At the BEEF-vdW level, a neutral Nb vacancy (site 4 of 4) in Nb2MoAlC2 in P3m1 (48-atom cell, from the pure elements) (remark: doubtful: it includes the strain energy of another functional's geometry) shows an energy of formation of 5.04 eV.
At the DFT (PBEsol) level, a neutral vacant Sr site in Sr₂YRh₄Sb₃ in P4̄m2 (relative to the pure elements, supercell of 30 atoms) shows an energy of formation of 3.17 eV.
According to r2SCAN+rVV10, a neutral Te interstitial in Mo2S3Te in P2/m (24-atom cell, from the pure elements) (remark: doubtful: it includes the strain energy of another functional's geometry) has an energy of formation of 2.58 eV.
According to hybrid DFT (HSE06), a neutral vacant Rh site in Y₅Rh₂Pt in Fmmm (relative to the pure elements, supercell of 32 atoms) (remark: doubtful: it includes the strain energy of another functional's geometry) has an energy of formation of 2.61 eV.